Crystal; Space group; Case; Method; Remark; Result
Cd₅ZnSTe₅; P3m1; -; Stillinger-Weber (force field); -; atomic volume 31 Å3/atom
CuGa2AsS2; I-4m2; -; DFT (r2SCAN); -; atomic volume 20 Å3/atom
Cu₂HgGeS₂Te₂; C2; (010) in-plane biaxial strain of -2%; DFT-LDA; -; atomic volume 22 Å3/atom
InAlPAs; Pmm2; +0.75% uniaxial strain along [001]; DFT (r2SCAN); without LO-TO splitting; top zone-centre optical mode 414 cm^-1